r²SCAN with HSE06's shift gives amorphous Si57Ba27B16 oxynitride with 55% N (remark: a learned potential made the glass) a calculated optical gap E_opt from Tauc extrapolation of 4.621 eV and a refractive index at a wavelength of 633 nm of 1.817. r²SCAN with HSE06's shift predicts that Al-doped SiO2 glass (6 cation % Al) (remark: a learned potential made the glass) has a calculated optical gap E_opt from Tauc extrapolation of 7.573 eV and a refractive index at a wavelength of 633 nm of 1.469.